Simulation summary

Ga3Al2As4Sb in #8, (010) slab, 8.2 Å thin film; DFT-HSE06; calculated smallest direct gap: 1.835 eV
Hf3NbCN2 in #107, (100) slab, 6.7 Å thin film; r²SCAN+SOC; density of states within about 0.2 eV of the Fermi level: 0.415 states/eV per atom
Mg2Cd3Se2Te3 in #119, (100) slab, 6.7 Å thin film; r²SCAN+D4; surface energy: 0.4 J/m2
ZrTi3Ge2 in Fmm2; MACE-MPA-0 (machine-learned potential); shear modulus (Hill average): 66.60 GPa; Young's modulus (Hill average): 171.6 GPa; highest zone-centre vibration of the computed cell: 238.5 cm⁻¹; energy of mixing from Zr2Ge and Ti2Ge in the I4/mcm structure: 35.04 meV/atom; Poisson's ratio (Hill average): 0.289; longitudinal speed of sound in a polycrystal: 6.033 km/s
SrGeN2 in I-42d, (110) surface, 6.0 Å film; DFT-PBEsol; calculated band gap: 1.5 eV
Sr2CaO3 in Fddd, Sc substituting for Ca, 1 in 4; DFT-r2SCAN; lattice constant a: 7.087 Å; lattice constant b: 10.03 Å; lattice constant c: 21.23 Å; mean distance from the doped site to its 6 nearest neighbours: 2.258 Å; change in volume per atom: -2.575 %
Sc6FeSe2 in P-62m, (10-10) surface, 12.7 Å film; DFT-r2SCAN; surface energy: 0.7 J/m2
epsilon-W2C; SG4; density of states within about 0.4 eV of the Fermi level: 0.551 states/eV per atom